{"compound": "Mg₃ScAlN₄", "space_group": "No. 166", "method": "DFT-r2SCAN", "mean atomic volume [Å³ per atom]": 11.7}
{"compound": "PdHf2O6", "space_group": "P-31c", "method": "DFT-r2SCAN", "formation energy [eV atom⁻¹]": -2.58}